InCl$_2$ + OH dissociation channel of the isolated InCl$_2$(OH) molecule
functional: ωB97M-V//ωB97X-D3(BJ)
remark: not checked against measurements
bond dissociation energy at 0 K: 3.48 eV

the gas-phase dissociation GaFBr → GaF + Br
functional: B2GP-PLYP-D3(BJ)//ωB97X-D3(BJ)
remark: not checked against measurements
bond dissociation energy at 0 K: 1.35 eV

gas-phase dissociation Ta(NtBu)(NMe2)2 → Ta(NtBu)(NMe2) + NMe2
functional: B2GP-PLYP-D3(BJ)//ωB97X-D3(BJ)
remark: not checked against measurements
bond dissociation energy at 0 K: 3.96 eV

CF$_3$CH=CHCF$_3$ → CF$_3$CHCHCF$_2$ + F (gas phase), parent molecule: (E)-1,1,1,4,4,4-hexafluoro-2-butene
functional: CCSD(T)//ωB97X-D3(BJ)
remark: not checked against measurements
bond dissociation energy at 0 K: 4.88 eV